First-principles data

DFT-r2SCAN run on GaAs [#216], Ni interstitial at the Ga-core Lomer dislocation, Burgers vector 1/2⟨110⟩, line along ⟨110⟩, glide plane (001), core structure: 5/7 ring, one defect per 16.0 Å of line (remark: the crystal between the cell's cores is strongly sheared) finished: distance from Ni to its nearest atom (in the bulk, charge 0) = 2.39 Å, Löwdin charge of Ni (in the bulk, charge 0) = 0.48 e, relaxation volume (in the bulk, charge 0) = 7.4 Å³